## monoclinic HfO2(010) between TiN(001) electrodes, Hf atom (bonded to 6 O at 2.02 to 2.22 Å and 1 N at 2.59 Å; bonded to the added O; 2.6 Å into the monoclinic HfO2(010) from the electrode's outer plane) at interstitial O (2.1 Å into the monoclinic HfO2(010) from the electrode's outer plane) in a stack
LAK ΔSCF on r2SCAN geometries results
remark: atoms' shifts narrowly missed their lab check; one small model of the interface; the stack has a lower, rebuilt form; includes a wider rearrangement of the stack; atoms move off their sites; a final state screened by an electron from the metal, up to 1 eV under the poorly screened one; the oxide's binding energies are probably too high
EB^F(Hf 4f, solid) − EB^V(Hf 4f, HfF4 gas): -7.89 eV